| Formula | System | Theory | Remark | O–C bond length [Å] | O–Si bond length to the surface [Å] | Vertical distance above the highest heavy atom of the adsorbate-free surface [Å] |
|---|---|---|---|---|---|---|
| bare (0001) β-Si3N4 | O atom (in CHO; bonded to C, and to Si of the surface) of reacted HCOOH (split into OH (on Si) and CHO (on N and Si)), adsorbate coverage of 0.67 per nm² | r2SCAN+rVV10 | the surface is metastable, as it has a lower form; other products may be lower | 1.28 | 1.73 | 0.9 |